Within LDA, wurtzite AlN with Ca on 16.7% of the cation sites and Zr on 16.7% of the cation sites ((0001) film at +1% biaxial strain, one quasi-random Al32Ca8Zr8N48 cell, lowest unconstrained path found for polarization reversal in 48 formula units) (remark: not checked against measurements) is found to have a transition-state energy for polarization switching, relative to the initial polar state of 39.2 meV per formula unit.